La3Ni4Ga2 (space group C2/m) by r²SCAN -> density 7.46 g/cm³, energy above competing phases 18 meV/atom, cohesive energy 4.49 eV/atom, states at Fermi level 0.78 per eV per atom
NaNbTe2 (space group P-6m2) by r2SCAN+rVV10 -> density 6.07 g/cm³, cohesive energy 3.96 eV/atom
RbSrLaTi3O9 (space group Cm) by r²SCAN -> density 5.45 g/cm³, cohesive energy 6.42 eV/atom
Ca3MgNb2O9 (space group P3c1) by r²SCAN -> density 4.33 g/cm³, energy above competing phases 25 meV/atom, cohesive energy 6.29 eV/atom